r2SCAN meta-GGA gives PbGe4Se3Te2 [I4mm] a density of 6.187 g/cm³, a mean distance to the nearest neighbour of 2.682 Å, a lattice constant a of 4.166 Å, a lattice constant c of 30.61 Å and a mean distance from the Pb site to its 6 nearest neighbours of 3.071 Å.
TM gives yttrium platinum phosphide (Y2Pt5P2) [P4/mmm, No. 123] (remark: doubtful: it includes the strain energy of another functional's geometry) a formation energy of -0.98 eV/atom.
r2SCAN meta-GGA gives A15 V3Au [Pm-3n, No. 223] a lattice constant a of 4.845 Å, a density of 10.22 g/cm³, a mean distance to the nearest neighbour of 2.494 Å, a shortest distance from V to its first shell of neighbours of 2.422 Å and a longest distance from V to its first shell of neighbours of 2.967 Å. Measurements on it find a = 4.88 Å (A15).
r2SCAN+D3(BJ) gives alpha-O [C2/m] (started as C2/m) a magnetic moment of 1.00 μB/atom.